Calculated properties

[r2SCAN] Al7BN8 (space group Cm), interstitial Pt, an ordered alloy: Bader charge of the Pt atom in charge state +4 = 0.90 e, Bader charge of the Pt atom in charge state +2 = 0.09 e, Bader charge of the Pt atom in charge state +1 = -0.21 e, Bader charge of the Pt atom in charge state 0 = -0.62 e, Bader charge of the Pt atom in charge state -2 = -1.57 e
[r2SCAN+rVV10] alpha-Bi₂Se₃, Pt incorporated on the Bi sublattice (Pt_{Bi}): Bader charge of the Pt atom in charge state +1 = 0.25 e, Bader charge of the Pt atom in charge state -1 = 0.06 e
[r2SCAN] tetragonal perovskite BaTiO₃, Pt interstitial defect (Ptᵢ) (remark: the perfect host is probably unstable at 0 K): Bader charge of the Pt atom in charge state +4 = 1.16 e, Bader charge of the Pt atom in charge state +3 = 1.00 e, Bader charge of the Pt atom in charge state +2 = 0.76 e